DFT results

| Compound | Symmetry | Functional | Remark | Result |
|---|---|---|---|---|
| BaIn<sub>6</sub>Pb<sub>2</sub> | P4/mmm | PET-OMAD-S (machine-learned potential) | doubtful: it relaxed to a cell whose proportions differ from the given one's by over 8% | shear modulus (Hill average) 5.09 GPa; Young's modulus (Hill average) 14.55 GPa; elastic constant C11 37.23 GPa; elastic constant C12 28.85 GPa; elastic constant C13 32.32 GPa; elastic constant C33 50.01 GPa |
| Na<sub>3</sub>SeO<sub>4</sub>F | I4/mcm | SevenNet-l3i5 (machine-learned potential) | - | shear modulus (Hill average) 15.81 GPa; Young's modulus (Hill average) 40.22 GPa; elastic constant C11 48.29 GPa; elastic constant C12 14.80 GPa; elastic constant C13 20.92 GPa; elastic constant C33 56.49 GPa |
| TiRu<sub>2</sub>MoN<sub>4</sub> | P-3m1 | SevenNet-0 (machine-learned potential) | - | shear modulus (Hill average) 44.58 GPa; Young's modulus (Hill average) 128.6 GPa; elastic constant C11 429.1 GPa; elastic constant C12 336.6 GPa; elastic constant C13 322.8 GPa; elastic constant C33 538.2 GPa |
| C10H6Br6N2O2 | P-1 | rVV10 | - | shear modulus (Hill average) 6.48 GPa; Young's modulus (Hill average) 16.58 GPa; Poisson's ratio (Hill average) 0.279 |